Computed values

* monoclinic SrCeTcN4 (space group P21/m, no. 11): HSE06 theoretical direct gap E_g^dir 1.89 eV
* Na2Cd3Si3O10 (space group C2/c): HSE06 theoretical direct gap E_g^dir 4.26 eV, theoretical electronic band gap E_g with SOC included 4.26 eV